Calculated properties

Compound & Symmetry & System & Theory & Remark & Result \\
\hline
CoPt5Cu4 & P4/mmm & - & EAM (force field) & - & B$_0$ 201 GPa \\
monoclinic ScAg$_3$AsPO$_8$ & No. 8 & - & hybrid DFT (HSE06) & - & formation energy from the elements -1.7 eV/atom \\
monoclinic Ag$_4$Al$_2$Ga & No. 6 & - & DFT (r2SCAN) & - & atomic volume 17 Å^3/atom \\
monoclinic Rb$_2$OsF$_2$Cl$_4$ & No. 12 & neutral vacancy on the F sublattice, 36-atom cell & DFT (r2SCAN) & - & net spin magnetization integrated over the cell 7 μB; highest spin magnetic moment among all atomic sites 1.127 μB \\
trigonal SrAl$_2$H$_2$ (11$\bar{2}$0) & No. 164 & 6.8 Å film & hybrid DFT (HSE06) & - & work function φ 3.5 eV \\
trigonal BaMgBiH (11$\bar{2}$0) & No. 156 & 4.8 Å film & hybrid DFT (HSE06) & - & specific surface energy 0.6 J/m² \\
Sc6Zr2Ag & P-62m & (10-10) surface, 21.8 Å film & WC & doubtful: it includes the strain energy of another functional's geometry & specific surface energy 1.7 J/m² \\
orthorhombic Mo$_3$GeSi$_5$ (010) & No. 44 & 9.6 Å film & MACE-MPA-0 (machine-learned potential) & - & specific surface energy 2.7 J/m² \\